DFT results

[r²SCAN+rVV10//rev-vdW-DF2] reaction cyclo[C(CH3)(O)CHCHCHCHCH]* → PhMe* + O* on Mo(110) (remark: the same calculation in rev-vdW-DF2 missed its lab check): forward activation barrier from the adsorbed reactant = 0.14 eV
[r²SCAN+rVV10//rev-vdW-DF2] surface reaction Si3H8* → SiH3SiH2SiH2* + H* on the Si-terminated PtSi(011) surface (axes b < a < c) (remark: the same calculation in rev-vdW-DF2 missed its lab check): forward activation barrier from the adsorbed reactant = 0.18 eV, ETS relative to the gas-phase reactant = -0.33 eV
[rev-vdW-DF2] reaction Ti(N(CH3)2)2Cl* → Ti(N(CH3)2)2* + Cl* on Al-terminated γ-TiAl(110) (remark: this method missed its lab check): forward activation barrier from the adsorbed reactant = 0.52 eV
[optB88-vdW//rev-vdW-DF2] reaction Rh(cyclo[CCHCHCHCH])(CO)2* → Rh(CO)2* + cyclo[CCHCHCHCH]* on Si-terminated MnP-type RhSi(011) (axes b < a < c) (remark: the same calculation in rev-vdW-DF2 missed its lab check): forward activation barrier from the adsorbed reactant = 0.57 eV
[r²SCAN+rVV10//rev-vdW-DF2] SiIN(CH3)2_ad → SiN(CH3)2_ad + I_ad on TiSi2(021) (C49 phase, Si termination, axes b > c > a) (remark: the same calculation in rev-vdW-DF2 missed its lab check): forward activation barrier from the adsorbed reactant = 0.31 eV
[r²SCAN+rVV10//rev-vdW-DF2] decomposition of CH3C* into CH2C* and H* over the Mo/Si-terminated (110) facet of MoSi2 in its tetragonal phase (remark: the same calculation in rev-vdW-DF2 missed its lab check): forward activation barrier from the adsorbed reactant = 0.54 eV
[optB88-vdW//rev-vdW-DF2] the reaction NH2NH* → NH2N* + H* on Cu(111) (remark: the same calculation in rev-vdW-DF2 missed its lab check): forward activation barrier from the adsorbed reactant = 1.54 eV
[r²SCAN+rVV10//rev-vdW-DF2] formation of CH3* and Cl* from CH3Cl* on the Mo/N-terminated β-Mo2N(001) slab (remark: the same calculation in rev-vdW-DF2 missed its lab check; may include the slab's own magnetism): forward activation barrier from the adsorbed reactant = 0.29 eV, ETS relative to the gas-phase reactant = -0.56 eV
[rev-vdW-DF2] SiH3I* → SiH3* + I* on the Si-terminated tetragonal WSi2(112) surface (remark: this method missed its lab check): forward activation barrier from the adsorbed reactant = 0.11 eV, ETS relative to the gas-phase reactant = -0.38 eV
[rev-vdW-DF2] dissociation of BHN(C(CH3)(NCH(CH3)2))(CH(CH3)2)* into iPr-amd* and BH* on the Co(0001) surface, iPr-amd: N,N'-diisopropylacetamidinate (remark: this method missed its lab check): forward activation barrier from the adsorbed reactant = 1.18 eV
[RPBE//rev-vdW-DF2] decomposition of surface-bound PF2O to surface-bound PF2 and oxygen adatom on Ru(0001): forward activation barrier from the adsorbed reactant = 1.21 eV
[RPBE//rev-vdW-DF2] F atom transfer from adsorbed TiF2 to the Al-terminated Al3Ti(110) surface, leaving TiF*: forward activation barrier from the adsorbed reactant = 0.76 eV